Q: What does r2SCAN meta-GGA give for a Ga atom (bonded to 4 O; 2.65 Å from the defect) at interstitial H (charge -1; as H on metal; nearest metals Ga at 1.7 Å, In at 1.8 Å, Ga at 2.7 Å, In at 3.1 Å and Ga at 3.3 Å) in a-InGaO (In:Ga = 1:1) (remark: such values missed their lab check; a learned potential made the glass; usually not the lowest form at this charge; includes a lasting rearrangement of the glass)?
A: The quadrupole coupling C_Q of ⁷¹Ga is -19.2 MHz and the field-gradient asymmetry η is 0.22.

Q: What does r2SCAN meta-GGA give for a Ga atom (bonded to 4 O and 1 H; to 4 O without the defect; 1.81 Å from the defect) at interstitial H (charge -1; as H on metal; nearest metals Ga at 1.6 Å, Ga at 1.8 Å, Zn at 2.8 Å, Ga at 3.1 Å and In at 3.2 Å) in amorphous mixed oxide of indium, gallium and zinc in the atomic proportions 1:4:1 (remark: such values missed their lab check; a learned potential made the glass; usually not the lowest form at this charge)?
A: The quadrupole coupling C_Q of ⁷¹Ga is 12.7 MHz and the field-gradient asymmetry η is 0.44.

Q: What does LAK on r2SCAN geometries give for a Ga atom (bonded to 4 O; 2.42 Å from the defect) at an O vacancy with two H 3.4 and 5.8 Å away (charge +2; as one H on metal and a hydroxyl; the missing O was bonded to 2 Ga and 1 Zn; the metals nearest to the vacant site are Ga at 1.7 Å, Ga at 2.0 Å, Zn at 2.2 Å, Ga at 3.3 Å and Zn at 3.4 Å) in a-GaZnO (Ga:Zn = 2:1) (remark: such values missed their lab check; a learned potential made the glass; includes a lasting rearrangement of the glass)?
A: The quadrupole coupling C_Q of ⁷¹Ga is 17.5 MHz.

Q: What does r2SCAN meta-GGA give for a Ga atom (bonded to 4 O; 3.22 Å from the defect) at an O vacancy (charge +2; the missing O was bonded to 1 In and 2 Ga; nearest metals Ga at 1.9 Å, In at 2.2 Å, Ga at 2.3 Å, Ga at 3.2 Å and Ga at 3.3 Å) in a-InGaO (In:Ga = 1:5) (remark: such values missed their lab check; a learned potential made the glass)?
A: The quadrupole coupling C_Q of ⁷¹Ga is -7.7 MHz and the field-gradient asymmetry η is 0.27.

Q: What does HSE06 on r2SCAN geometries give for a Ga atom (bonded to 4 O; 3.70 Å from the defect) at an O vacancy with one H 2.7 Å away (charge -1; as H on metal; the missing O was bonded to 2 In and 1 Zn; the metals nearest to the vacant site are Zn at 1.7 Å, In at 1.7 Å, In at 2.3 Å, Zn at 3.2 Å and In at 3.3 Å) in low-density a-InGaZnO₄ (ρ = 5.53 g/cm³) (remark: such values missed their lab check; a learned potential made the glass; metals trap two of the electrons, and in HSE06 such forms are almost never as stable as charge +1)?
A: The quadrupole coupling C_Q of ⁷¹Ga is -18.5 MHz.

Q: What does HSE06 on r2SCAN geometries give for a Ga atom (bonded to 5 O; 3.85 Å from the defect) at interstitial H (charge -1; as a hydroxyl; nearest metals Ga at 2.4 Å, Ga at 2.5 Å, Ga at 2.6 Å, Ga at 2.6 Å and Ga at 2.9 Å) in amorphous Ga2O3 (remark: such values missed their lab check; a learned potential made the glass; metals trap two of the electrons; includes a lasting rearrangement of the glass)?
A: The quadrupole coupling C_Q of ⁷¹Ga is -15.1 MHz.

Q: What does HSE06 on r2SCAN geometries give for a Ga atom (bonded to 4 O; 3.07 Å from the defect) at an O vacancy with one H 2.2 Å away (charge -1; as H on metal; the missing O was bonded to 2 Ga and 1 Zn; the metals nearest to the vacant site are Ga at 1.4 Å, Ga at 1.6 Å, Zn at 2.4 Å, Ga at 2.7 Å and Zn at 3.1 Å) in amorphous Ga-Zn oxide (Ga:Zn = 5:1) (remark: such values missed their lab check; a learned potential made the glass; metals trap two of the electrons; the sign means little, as η is near 1)?
A: The quadrupole coupling C_Q of ⁷¹Ga is -19.1 MHz.

Q: What does r2SCAN meta-GGA give for a Ga atom (bonded to 4 O at 1.83 to 1.91 Å) (the lower in coupling of 2 such) in a-InGaO (In:Ga = 1:2) (pristine, quenched model 3) (remark: such values missed their lab check; a learned potential made the glass)?
A: The quadrupole coupling C_Q of ⁷¹Ga is 18.0 MHz and the field-gradient asymmetry η is 0.75.

Q: What does r2SCAN meta-GGA give for a Ga atom (bonded to 4 O; 2.34 Å from the defect) at interstitial H (charge +1; as a hydroxyl; nearest metals Ga at 2.3 Å, In at 2.6 Å, In at 2.7 Å, In at 2.9 Å and In at 2.9 Å) in amorphous mixed oxide of indium, gallium and zinc in the atomic proportions 2:3:1 (remark: such values missed their lab check; a learned potential made the glass)?
A: The quadrupole coupling C_Q of ⁷¹Ga is 18.9 MHz and the field-gradient asymmetry η is 0.51.

Q: What does r2SCAN meta-GGA give for a Ga atom (bonded to 5 O at 1.85 to 2.03 Å) in a-GaZnO (Ga:Zn = 1:1) (pristine, quenched model 5) (remark: such values missed their lab check; a learned potential made the glass)?
A: The quadrupole coupling C_Q of ⁷¹Ga is -15.0 MHz and the field-gradient asymmetry η is 0.36.

Task: estimate the HSE06 on r2SCAN geometries result for a Ga atom (bonded to 4 O; to 5 O without the defect; 2.36 Å from the defect) at interstitial H (charge -1; as a hydroxyl; nearest metals Ga at 2.4 Å, Ga at 2.4 Å, In at 2.8 Å, Ga at 2.9 Å and Ga at 3.0 Å) in amorphous mixed oxide of indium, gallium and zinc in the atomic proportions 1:2:1 (remark: such values missed their lab check; a learned potential made the glass; it may ionize in a larger cell; metals trap two of the electrons, and in HSE06 such forms are almost never as stable as charge +1; includes a lasting rearrangement of the glass).
Answer: quadrupole coupling C_Q of ⁷¹Ga 10.5 MHz